Calculated properties

FeSi-type PdAl, orientation-averaged, single crystal, diffuse surface scattering (p = 0) by r2SCAN + spin-orbit coupling + a Boltzmann size-effect model (remark: not checked against measurements; its bulk resistivity comes from a calculation that missed its lab check; leaves out conduction by topological surface states) -> thin-film resistivity at 295 K (5 nm thick) 30.9 μΩ cm, thin-film resistivity at 295 K (10 nm thick) 22.6 μΩ cm, thin-film resistivity at 295 K (20 nm thick) 18.0 μΩ cm, thin-film resistivity at 295 K (50 nm thick) 15.1 μΩ cm
Ti3SiC2 (space group P63/mmc), J ⟂ [1-100] within the (11-20) surface plane, single crystal, Fuchs-Sondheimer-type diffuse surfaces with p = 0 by r2SCAN + a Boltzmann size-effect model (remark: not checked against measurements; its bulk resistivity comes from a calculation that missed its lab check) -> thin-film resistivity at 295 K (5 nm thick) 34.4 μΩ cm, thin-film resistivity at 295 K (10 nm thick) 29.3 μΩ cm, thin-film resistivity at 295 K (20 nm thick) 26.4 μΩ cm
AuCd-type MoPt, J ⟂ [001] within the (110) surface plane, single crystal, Fuchs-Sondheimer-type diffuse surfaces with p = 0 by r2SCAN + a Boltzmann size-effect model (remark: not checked against measurements; its bulk resistivity comes from a calculation that missed its lab check) -> thin-film resistivity at 295 K (5 nm thick) 27.1 μΩ cm, thin-film resistivity at 295 K (10 nm thick) 21.0 μΩ cm, thin-film resistivity at 295 K (20 nm thick) 18.0 μΩ cm
PtAg3 (space group Pm-3m), orientation-averaged, single crystal, diffuse surface scattering (p = 0) by RPBE + a Boltzmann size-effect model (remark: not checked against measurements; its bulk resistivity comes from a calculation that missed its lab check) -> thin-film resistivity at 295 K (5 nm thick) 12.6 μΩ cm, thin-film resistivity at 295 K (10 nm thick) 8.30 μΩ cm, thin-film resistivity at 295 K (20 nm thick) 5.87 μΩ cm, thin-film resistivity at 295 K (50 nm thick) 4.23 μΩ cm
gamma-TiAl, J ∥ [010] on (100), single crystal, Fuchs-Sondheimer-type diffuse surfaces with p = 0 by r2SCAN + a Boltzmann size-effect model (remark: not checked against measurements; its bulk resistivity comes from a calculation that missed its lab check) -> thin-film resistivity at 295 K (5 nm thick) 21.9 μΩ cm, thin-film resistivity at 295 K (10 nm thick) 18.1 μΩ cm, thin-film resistivity at 295 K (20 nm thick) 16.1 μΩ cm
CuAu3 (space group Pm-3m), J ⟂ [001] within the (110) surface plane, single crystal, Fuchs-Sondheimer-type diffuse surfaces with p = 0 by r2SCAN + a Boltzmann size-effect model (remark: not checked against measurements; its bulk resistivity comes from a calculation that missed its lab check) -> thin-film resistivity at 295 K (5 nm thick) 16.8 μΩ cm, thin-film resistivity at 295 K (10 nm thick) 11.0 μΩ cm, thin-film resistivity at 295 K (20 nm thick) 7.88 μΩ cm
Ru2Si (space group Pnma), J ∥ [010] on (101), single crystal, Fuchs-Sondheimer-type diffuse surfaces with p = 0 by r2SCAN + a Boltzmann size-effect model (remark: not checked against measurements; its bulk resistivity comes from a calculation that missed its lab check) -> thin-film resistivity at 295 K (5 nm thick) 33.4 μΩ cm, thin-film resistivity at 295 K (10 nm thick) 29.5 μΩ cm, thin-film resistivity at 295 K (20 nm thick) 27.6 μΩ cm
Ni3Sn (space group Pmmn), top surface (011), transport along [100], monocrystalline, completely diffuse boundary scattering, cell chosen with a < b by r2SCAN + a Boltzmann size-effect model (remark: not checked against measurements; its bulk resistivity comes from a calculation that missed its lab check) -> thin-film resistivity at 295 K (5 nm thick) 14.7 μΩ cm, thin-film resistivity at 295 K (10 nm thick) 10.9 μΩ cm, thin-film resistivity at 295 K (20 nm thick) 8.81 μΩ cm
LiCu2Ge (space group Fm-3m), J ⟂ [110] within the (001) surface plane, single crystal, Fuchs-Sondheimer-type diffuse surfaces with p = 0 by r2SCAN + a Boltzmann size-effect model (remark: not checked against measurements; its bulk resistivity comes from a calculation that missed its lab check) -> thin-film resistivity at 295 K (5 nm thick) 17.3 μΩ cm, thin-film resistivity at 295 K (10 nm thick) 12.7 μΩ cm, thin-film resistivity at 295 K (20 nm thick) 9.92 μΩ cm
NiSi (space group Pmmn), (110) top surface, current in that plane and perpendicular to [1-10], single crystal with fully diffuse surfaces, with the a axis shorter than b by r2SCAN + a Boltzmann size-effect model (remark: not checked against measurements; its bulk resistivity comes from a calculation that missed its lab check) -> thin-film resistivity at 295 K (5 nm thick) 13.6 μΩ cm, thin-film resistivity at 295 K (10 nm thick) 10.5 μΩ cm, thin-film resistivity at 295 K (20 nm thick) 8.74 μΩ cm
RhSi (space group Pnma), orientation-averaged, single crystal, diffuse surface scattering (p = 0) by r2SCAN + a Boltzmann size-effect model (remark: not checked against measurements; its bulk resistivity comes from a calculation that missed its lab check) -> thin-film resistivity at 295 K (5 nm thick) 178 μΩ cm, thin-film resistivity at 295 K (10 nm thick) 145 μΩ cm, thin-film resistivity at 295 K (20 nm thick) 128 μΩ cm, thin-film resistivity at 295 K (50 nm thick) 118 μΩ cm
CsCl-type RhAl, orientation-averaged, single crystal, diffuse surface scattering (p = 0) by r2SCAN + spin-orbit coupling + a Boltzmann size-effect model (remark: not checked against measurements; its bulk resistivity comes from a calculation that missed its lab check) -> thin-film resistivity at 295 K (5 nm thick) 19.8 μΩ cm, thin-film resistivity at 295 K (10 nm thick) 13.0 μΩ cm, thin-film resistivity at 295 K (20 nm thick) 9.04 μΩ cm, thin-film resistivity at 295 K (50 nm thick) 6.30 μΩ cm
half-Heusler MgAuSn, J ⟂ [1-10] within the (110) surface plane, single crystal, Fuchs-Sondheimer-type diffuse surfaces with p = 0 by r2SCAN + a Boltzmann size-effect model (remark: not checked against measurements; its bulk resistivity comes from a calculation that missed its lab check) -> thin-film resistivity at 295 K (5 nm thick) 16.6 μΩ cm, thin-film resistivity at 295 K (10 nm thick) 12.4 μΩ cm, thin-film resistivity at 295 K (20 nm thick) 9.97 μΩ cm
Pt2Al3 (space group P-3m1), J ⟂ [-12-10] within the (10-11) surface plane, single crystal, Fuchs-Sondheimer-type diffuse surfaces with p = 0 by r2SCAN + a Boltzmann size-effect model (remark: not checked against measurements; its bulk resistivity comes from a calculation that missed its lab check) -> thin-film resistivity at 295 K (5 nm thick) 32.4 μΩ cm, thin-film resistivity at 295 K (10 nm thick) 21.1 μΩ cm, thin-film resistivity at 295 K (20 nm thick) 14.8 μΩ cm
Zr2Al (space group I4/mcm), J ⟂ [001] within the (100) surface plane, single crystal, Fuchs-Sondheimer-type diffuse surfaces with p = 0 by r2SCAN + a Boltzmann size-effect model (remark: not checked against measurements; its bulk resistivity comes from a calculation that missed its lab check) -> thin-film resistivity at 295 K (5 nm thick) 67.5 μΩ cm, thin-film resistivity at 295 K (10 nm thick) 59.6 μΩ cm, thin-film resistivity at 295 K (20 nm thick) 55.8 μΩ cm
ScCu2Si2 (space group I4/mmm), (100) top surface, current in that plane and perpendicular to [010], single crystal with fully diffuse surfaces by r2SCAN + a Boltzmann size-effect model (remark: not checked against measurements; its bulk resistivity comes from a calculation that missed its lab check) -> thin-film resistivity at 295 K (5 nm thick) 27.5 μΩ cm, thin-film resistivity at 295 K (10 nm thick) 19.5 μΩ cm, thin-film resistivity at 295 K (20 nm thick) 15.1 μΩ cm